| Formula | System | Method | Remark | Result |
|---|---|---|---|---|
| amorphous form of InGaZnO4 | O atom (bonded to 2 In, 1 Ga and 1 Zn; 3.47 Å from the defect) at interstitial H (charge -1; as a hydroxyl; nearest metals Zn at 2.2 Å, Zn at 2.3 Å, Ga at 2.4 Å, In at 2.7 Å and In at 3.0 Å) | HSE06 on r2SCAN geometries | such values missed their lab check; a learned potential made the glass; it may ionize in a larger cell; metals trap two of the electrons, and in HSE06 such forms are almost never as stable as charge +1; includes a lasting rearrangement of the glass | ¹⁷O C_Q -3.77 MHz |
| amorphous SiO2 with 4.1 OH per nm² | MoO2Br2 adsorbed on a full inhibitor layer of acetic acid (bound by AcOH + OH* → C2H3O2* + H2O; 3.4 per nm²), less one molecule per cell,, 1.45 nm² cell, gas at 10 Pa | transition-state theory on optB88-vdW//r2SCAN+rVV10 | not checked against measurements; one patch of a glass that a learned potential made; the slab has a lower form; with estimated vibrations | log10 θeq of the intact molecule at 400 °C, neglecting reactions -7.3 |